the reaction SiClI* → SiI* + Cl* on Ni/Si-terminated NiSi(111); harmonic transition-state theory on RPBE//rev-vdW-DF2 (remark: no saddle, as the path falls straight to the products; further bonds break past the saddle); log10 of the site-normalized backward rate constant in s⁻¹ at unit coverages, 300 °C: 2.2
the gas-phase dissociative electron attachment e⁻ + SiCl(NH2)2 → SiCl(NH2) + NH2⁻; B2GP-PLYP-D3(BJ)//ωB97X-D3(BJ) (remark: not checked against measurements); E_th (thermochemical, 0 K): 1.87 eV
w-AlN with 16.7% B on the cation sublattice, ordered as complete columns parallel to c, fully relaxed Al40B8N48 supercell; DFT-LDA (remark: not checked against measurements); a-axis length: 3.006 Å; unit-cell dimension along the c axis: 4.787 Å
an N vacancy near the interface of SiO2 on Si3N4, 0.3 Å into the amorphous Si3N4 from interface 2, at a site bonded to 3 Si, Fermi level at the VBM of amorphous Si3N4, against N2 molecules; r²SCAN (remark: one site in one model; not checked against measurements); formation energy, charge state +1: 1.50 eV; formation energy, charge state 0: 4.11 eV; formation energy, charge state -1: 5.56 eV
buckled-dimer Si0.5Ge0.5(100)p(2×2) surface without adsorbates, surface Si atom (bonded to 3 Ge; 0.9 Å below the surface's top heavy atom); r²SCAN ΔSCF on r²SCAN+rVV10 geometries (remark: one random arrangement of the alloy); Si 2p3/2 core-level shift excluding final-state screening, relative to the same line of the substrate: 0.49 eV
InGaZnO4 in the amorphous state, Zn atom (neighbours O at 1.89, 1.90 and 1.92 Å; nearest metal Zn at 2.89 Å; 2.37 Å from the defect) at interstitial H (charge 0; as H on metal; nearest metals Zn at 1.8 Å, Zn at 2.4 Å, Ga at 2.4 Å, In at 2.5 Å and In at 2.9 Å); HSE06 on r²SCAN geometries (remark: a learned potential made the glass; this form is never the stable one in HSE06); s-like net spin within the atom's PAW radius: -0.004 electrons; p-orbital spin population in the atom's PAW sphere: -0.003 electrons; d-projected spin population within the atomic PAW sphere: 0.006 electrons
gaseous TiF3(OH), name: trifluoro(hydroxo)titanium; ωB97M-V//ωB97X-D3(BJ); energy change on structural relaxation of the cation after vertical ionization: -1.03 eV; ΔE for anion relaxation from the neutral equilibrium structure: -0.97 eV
Au(111) with 7.7×10¹⁴ cm⁻² F adsorbed on the terrace, etch step *AuF + *F → AuF2(g) (the Au is an adatom, and takes F from the terrace), lateral cell area of 1.16 nm²; r²SCAN+rVV10 (remark: not checked against measurements; the initial surface has a lower form); E_a: 0.07 eV
Al(CH3)3 on Al/Ni-terminated NiAl(110) in the presence of preadsorbed CO (4.3 × 10¹⁴ cm⁻²), simulation cell of 0.94 nm² in the surface plane; optB88-vdW//rev-vdW-DF2 (remark: the same calculation in rev-vdW-DF2 missed its lab check on clean surfaces); E_ads (negative if bound): -1.00 eV; ΔΔE_ads vs. clean surface (positive = weaker binding): -0.07 eV
monoclinic HfO2 [No. 14], Co interstitial, charge +1, spin 1, about Ci symmetry, nucleus: Hf with 7 O at 2.04 to 2.24 Å, 3.79 Å from the atom with the most spin, mean of 2 alike; PBEsol on HSE06 geometries; spin density integrated over the atom's Voronoi cell: 0.003 electrons
the gas-phase reaction Ta(NtBu)(OiPr)3 → Ta(NtBu)H(OiPr)2 + Me2CO; ωB97M(2)//PBE0-D3(BJ) (remark: not checked against measurements; the saddle lies below the separated products); one-step enthalpy of the transition state relative to the reactants at 298 K: 186.5 kJ mol⁻¹
surface reaction CH2C(CH2)O_ads → CH2C(CH)O_ads + H_ads on single-crystal Ir(111); RPBE//rev-vdW-DF2; activation energy from the adsorbed reactant: 0.89 eV